DFT results

With HSE06-D3(BJ)//r2SCAN+rVV10, we obtain for the reaction O-H* + Hf(NEtMe)4 → O-Hf(NEtMe)3* + HNEtMe (Hf(NEtMe)4 = tetrakis(ethylmethylamido)hafnium) at a full inhibitor layer of bis(dimethylamino)dimethylsilane (bound by SiMe2(NMe2)2 + H* → SiC4H12N* + C2H7N; 2.1 per nm²) on amorphous SiO2 with 4.1 OH per nm² (1.45 nm² cell) (remark: not checked against measurements; from a constrained structure, not a true saddle; one patch of a glass that a learned potential made; the slab has a lower form) an energy of the transition state with respect to the separated reactants of 0.06 eV and an activation energy from the adsorbed state of 0.92 eV.
With ωB97M-V//ωB97X-D3(BJ), we obtain for the dissociation of gas-phase RhI⁺ into Rh⁺ and I (remark: not checked against measurements; includes a large, rough spin-orbit shift; a ground state's spin is unsure; an atom's spin-orbit lowering may be too small) a 0 K dissociation energy of 1.56 eV.
Calculations on the reaction PtCl2(CO)2(g) + 2 SiH3CH3(g) → PtSi(s) + SiCl2(g) + 2 CO(g) + 3 H2(g) + 2 CH3(g) with CCSD(T) with measured sublimation enthalpies and rev-vdW-DF2's formation energy of the solid yield a ΔrH(298 K) of 2.75 eV.
With rev-vdW-DF2, we obtain for the reaction Sc(acac)* + H* → Sc* + Hacac* on Al/Sc-terminated Al3Sc(111) (Hacac: acetylacetone (enol), acac: acetylacetonate) (remark: this method puts whole depositions too far uphill) a reaction energy E_rxn, non-interacting separate adsorbates of 2.52 eV.
With r2SCAN+rVV10, we obtain for a vacuum-separated Hf0.5Zr0.5O2 (-111) slab containing 5 cation layers and constructed from the monoclinic structure (space group P21/c) (Hf and Zr ordered in alternating planes, 2 × (O → 2 F) per face per 44 Å² surface cell) (remark: not checked against measurements) an interplanar spacing of cation planes 1 and 2, indexed from the surface with the higher vacuum energy level of 3.171 Å, an interplanar spacing of cation planes 2 and 3, indexed from the surface with the higher vacuum energy level of 3.161 Å, an interplanar spacing of cation planes 3 and 4, indexed from the surface with the higher vacuum energy level of 3.158 Å and an interplanar spacing of cation planes 4 and 5, indexed from the surface with the higher vacuum energy level of 3.155 Å.
Calculations on the gas-phase reaction SiH2Et2 → SiHEt2 + H with CCSD(T)//PBE0-D3(BJ) yield a bond dissociation enthalpy at 298 K of 390.3 kJ mol⁻¹.
Calculations on TiO2 in the rutile structure with Al on 1 of the Ti sites and F on 1 of the O sites in 8 formula units (most stable candidate in the search, (110) layer of P1 symmetry locked in plane to the MoO2 lattice) with PBEsol (remark: not checked against measurements) yield a deformation energy vs. the unstressed lattice of 153.9 meV per formula unit, a ⟨σ∥⟩ (tension positive) of -5.9 GPa, a basal-parameter misfit strain imposed on the film plane (+ tensile, − compressive) of 5.74 % and an imposed in-plane lattice strain via the c-axis length (+ = tensile) of -5.50 %.
With PBE0-D3(BJ) on r2SCAN+rVV10 geometries, we obtain for the reaction Si-O + H2 → Si-H + H-O of one molecule with one Si-O bond in H-free amorphous silicon oxycarbide with 9 at.% C (Si42C10O64 model) (for one 1.7 Å Si–O bond selected for low transition-state energy, attacked Si coordinated by 3 O and 1 C, leaving O by 2 Si, Si–O–Si angle 125°) (remark: the glass is a bond-switching model) a calculated Eg (Γ point, unreacted cell without the molecule) of 7.16 eV, a calculated supercell band gap at Γ with the unreacted molecule nearby of 7.19 eV, a calculated band gap Eg at Γ for the transition structure of 7.37 eV and a calculated Eg (supercell, Γ, product state) of 7.44 eV.
With transition-state theory on rev-vdW-DF2//r2SCAN+rVV10, we obtain for the reaction O-[C5H13O2Si]* + Hf(NMe2)4 → O-Hf(NMe2)3* + [C5H13O2Si]NMe2 (Hf(NMe2)4 = tetrakis(dimethylamido)hafnium) at a full inhibitor layer of trimethoxy(propyl)silane (bound by Si(nPr)(OMe)3 + H* → SiC5H13O2* + CH4O; 1.8 per nm²) on O-terminated TiN(111) with 1 ML O on the sites of the next N layer and H on 1/3 of the O atoms (1.62 nm² periodic slab, gas held at 10 Pa) (remark: not checked against measurements; from a constrained structure, not a true saddle; other bonds change too; with estimated vibrations) a log k (base 10, k in s⁻¹) for the surface reaction from the adsorbed state at 250 °C of -34.5.
Calculations on interstitial Ir in monoclinic HfO2 (space group P21/c) (charge +3, atom: O with 1 Ir at 2.05 Å and 3 Hf at 2.13 to 2.22 Å, 2.0 Å from the defect) with r2SCAN ΔSCF (remark: such values missed their lab check) yield an O 1s core-level shift relative to the same site in the perfect crystal of 1.50 eV, an O 1s core-level shift with respect to the site-averaged pristine bulk value of 1.26 eV, an initial-state O 1s binding-energy shift with respect to the corresponding site in the pristine crystal of 1.70 eV and a final-state relaxation contribution to the O 1s BE shift from the perfect-lattice value at the same site of -0.20 eV.
Calculations on the gas-phase dissociation GaH3(NMe3)⁻ (in loosely held pieces) → GaH2(NMe3) + H⁻ with ωB97M-V//ωB97X-D3(BJ) (remark: not checked against measurements; the ion is at best metastable; a dipole-bound anion wouldn't show in this basis) yield a 0 K dissociation energy of 2.17 eV.
Calculations on the gas-phase reaction SbH2(NEtMe) → SbH2 + NEtMe with ωB97M-V//PBE0-D3(BJ) (remark: not checked against measurements) yield a bond dissociation enthalpy at 298 K of 197.7 kJ mol⁻¹, a ΔGr at 298 K and 1 bar of 145 kJ mol⁻¹, a ΔGr at 500 K and 1 bar of 110 kJ mol⁻¹ and a ΔGr at 700 K and 1 bar of 76 kJ mol⁻¹.
Calculations on non-polar orthorhombic (Pbcn) HfO2 with Ce on 12.5% of the cation sites, with the dopants filling adjacent cation planes in turn, normal to the polar phase's c axis (no applied stress or strain, modeled with a Hf28Ce4O64 cell) with r2SCAN (remark: not checked against measurements) yield a total energy relative to the ferroelectric orthorhombic phase (Pca21) of 22.1 meV per formula unit.
With scalar-relativistic r2SCAN, we obtain for a neutral Ga atom interacting with a neutral Pt atom in vacuum (lowest electronic state obtained, classical binary collision, repulsive part of the potential only, gallium on platinum at rest, incident energy in the lab frame) (remark: not checked against measurements) a nuclear stopping cross section at 136 eV of 241 eV Å², a nuclear stopping cross section at 407 eV of 473 eV Å², a nuclear stopping cross section at 1357 eV of 893 eV Å² and a nuclear stopping cross section at 4072 eV of 1510 eV Å².
Calculations on interstitial H in amorphous Ga-Zn oxide (Ga:Zn = 2:1) (charge -1, with H bonded to Ga at 1.52 Å, and 2.45 Å from the nearest O) with r2SCAN (remark: a learned potential made the glass; this method's wavenumbers just missed their lab check) yield a highest harmonic vibrational frequency of H of 2111 1/cm and a net Bader charge of H of -0.36 e.
Calculations on a Ga atom (bonded to 4 O; 3.32 Å from the defect) at an O vacancy holding one H (charge -1; as H on metal; the missing O was bonded to 1 In, 1 Ga and 1 Zn; nearest metals In at 2.2 Å, In at 2.6 Å, Ga at 3.3 Å, Zn at 3.6 Å and Ga at 3.8 Å) in amorphous In-Ga-Zn oxide (In:Ga:Zn = 2:1:1) with r2SCAN (remark: such values missed their lab check; a learned potential made the glass; it may ionize in a larger cell; metals trap two of the electrons, and in HSE06 such forms are almost never as stable as charge +1; includes a lasting rearrangement of the glass) yield a ⁷¹Ga QCC (C_Q) of -19.5 MHz and a quadrupolar asymmetry of 0.34.
Calculations on the gas-phase reaction Hf(CH3O)3Cp + HOSiH2OSiH2OH → Hf(OSiH2OSiH2OH)(CH3O)2Cp + CH3OH (second reactant: a molecular model of a pair of neighbouring silanols; surface modeled: silica) with PW6B95-D3(BJ)//ωB97X-D3(BJ) (remark: not checked against measurements; the saddle lies below the separated products; a proton relay through the neighboring OH wasn't searched, and can be far lower) yield a ΔH‡ (298 K, singlet path, vs. separated reactants) of -51.0 kJ mol⁻¹.
With r2SCAN, we obtain for an additional iridium atom in the amorphous Ni55W45 matrix (geometry-optimized from the largest cavities, site average) (remark: a learned potential made the glass) a Bader charge of Ir at its equilibrium site of -0.94 e, a QTAIM atomic volume of Ir at the equilibrium position of 17.6 Å^3, an Ir magmom, relaxed site of 0.0 μB and a shortest Ir–X distance (X = any atom), relaxed geometry of 2.49 Å.
Calculations on the aq. reaction forming Si(OH)4 plus GeCl(OH)3 from HCl plus Si(OH)3(OGe(OH)3) (purely implicit solvation in pure water, undissociated molecules at 1 M) with PBE0-D3(BJ)/SMD//B3LYP-D4 (remark: checked against only a few measurements) yield a reaction Gibbs energy ΔrG at 25 °C of -35.6 kJ mol⁻¹.
Calculations on the reaction N-H* + MoO2Cl2 → N-MoO2Cl* + HCl at a full inhibitor layer of pinacolborane (bound by HBpin + H* → BC6H12O2* + H2; 1.7 per nm²) on amorphous Si3N4 film surface with NH2 and NH site densities of 4.3 and 4.3 nm⁻², respectively (in-plane cell area 1.16 nm²) with r2SCAN+rVV10 (remark: not checked against measurements; an unconfirmed saddle; its edge-sharing tetrahedra may be unusually reactive; one patch of a glass that a learned potential made; the slab has a lower form) yield an energy of the transition state with respect to the separated reactants of 0.33 eV and an activation energy from the adsorbed state of 1.24 eV.
With HSE06 (relaxed in HSE06), we obtain for O_i in a melt-quenched a-InGaZnO4 model, dT/dt = -270 K/ps during the quench (at a site where it rests at charge 0 as a peroxide ion, with O bonded to Zn at 1.91 Å, Ga at 2.05 Å, and O bonded to Ga at 1.98 Å, Zn at 1.99 Å, Fermi level at the conduction band minimum, against ½O2) (remark: a learned potential made the glass; not checked against measurements, and a related check on crystals missed; one site in one model) a formation energy in charge state 0 of 0.91 eV, a formation energy in charge state -1 of -0.25 eV and a formation energy in charge state -2 of -1.37 eV.
With r2SCAN-D4/SMD//B3LYP-D4, we obtain for the aq. reaction forming In(OH)2(OOH)(H2O) plus Sn(OH)4 from H2O2 plus Sn(OH)3(OIn(OH)2(H2O)) (purely implicit solvation in pure water, undissociated molecules at 1 M) (remark: checked against only a few measurements) a reaction Gibbs energy ΔrG at 25 °C of 10.5 kJ mol⁻¹.
Calculations on the decomposition of surface-bound CH3CH(CH3)O to surface-bound CH3C(CH3)O and hydrogen adatom on Ni(111) with r2SCAN+rVV10//rev-vdW-DF2 (remark: not checked against measurements) yield a reaction energy E_rxn, non-interacting separate adsorbates of 0.39 eV.
Calculations on the point defect Zn_Mg in MgO (uncharged) with PBEsol (partly with r2SCAN force constants) + T-matrix and Boltzmann transport (remark: the same calculation in r2SCAN missed its lab check) yield a critical defect concentration for a 10% drop in κL at 300 K of 5.4e+19 per cm³.